Simulation summary

compound & symmetry & case & theory & result \\
\hline
Ti$_2$CN & R-3m, no. 166 & neutral N-on-C antisite defect (N$_{\mathrm{C}}$), 32-atom host supercell & DFT-PBEsol & density of states within about 0.4 eV of the Fermi level 0.318 states/eV per atom \\
TiSn$_2$Se$_6$ & R-3, no. 148 & neutral Sn-on-Se antisite defect (Sn$_{\mathrm{Se}}$), 36-atom host supercell & PBE+D3(BJ) & density of states within about 0.4 eV of the Fermi level 0.343 states/eV per atom \\
BaHfSbBi & R3m & - & r2SCAN+rVV10 & density of states within about 0.4 eV of the Fermi level 0.225 states/eV per atom \\
CoAgAl$_2$ & P4/mmm, no. 123 & with -3% equibiaxial strain parallel to (001) in the ordered crystal's frame & SCAN & density of states within about 0.4 eV of the Fermi level 0.290 states/eV per atom; spin polarisation near the Fermi level 27.78 %; largest spin moment on one atom 0.571 μB \\
Hf3TiC4 & R-3m & neutral Hf vacancy (site 1 of 2), 32-atom cell & DFT-PBE & density of states within about 0.4 eV of the Fermi level 0.296 states/eV per atom \\
WReO$_6$ & P4/mmm, no. 123 & Nb at the W position (Nb$_{\mathrm{W}}$), 1 in every 4 substituted & DFT-PBE & density of states within about 0.4 eV of the Fermi level 0.148 states/eV per atom \\
TaNb$_3$As$_2$P$_2$ & Pmm2, no. 25 & - & DFT-PBEsol & density of states within about 0.4 eV of the Fermi level 0.237 states/eV per atom \\
TiMoSSe3 & P3m1 & neutral Se-on-Mo antisite, 24-atom cell & DFT (LDA) & density of states within about 0.4 eV of the Fermi level 0.455 states/eV per atom \\